crystal; system; method; remark; result
bcc Mo(110) / one sheet of graphene / bcc Mo(110) junction; bottom first, surface-cell ratio 6:8:6, strained no more than 2.3%, each crystal rotated 7° then 7° from the previous one measured between close-packed rows, zigzag rows of the sheet; r2SCAN+rVV10; "an idealized interface; a layer is distorted or partly rebuilt"; "interlayer spacing (between the graphene and the upper Mo) 2.67 Å; shortest C-Mo distance (between the graphene and the upper Mo) 2.21 Å"
the bcc Mo(110) / 4 atomic planes of hcp Ti(0001) / bcc Mo(110) junction; listed from the bottom up, matched at 15:14:15 surface cells, strained by up to 0.9%, close-packed rows parallel; r²SCAN; an idealized interface; "interfacial separation between Ti and the underlying Mo 2.28 angstrom; shortest Mo–Ti distance across the interface between the lower Mo and the Ti layer 2.65 angstrom"
Ru/TaN/Ru junction in which hcp Ru(0001) electrodes sandwich 15 atomic planes of rock-salt TaN(111) with Ta termination; layers given from bottom to top, coincidence supercell of 4:3:4 surface cells, strain ≤ 0.3%, close-packed directions rotated by 30° then 30° from one crystal to the next; r²SCAN; "an idealized interface; a lower structure may exist"; "interlayer distance from the TaN to the overlying Ru 2.21 angstrom; d_min(N-Ru) between the TaN and the top Ru 3.62 angstrom; d_min(Ta-Ru) between the TaN and the top Ru 2.45 angstrom"
the bcc Mo(110) / Al-terminated Cmmm Al2Ti(001) junction; listed from the bottom up, matched at 14:4 surface cells, strained by up to 2.4%, each crystal's close-packed rows turned from the last one's by 5°; r²SCAN; an idealized interface; "vertical spacing between the top Mo plane and the bottom Al2Ti plane 2.24 angstrom; interfacial Mo-Al bond length (shortest), lower Mo and upper Al2Ti 2.55 angstrom"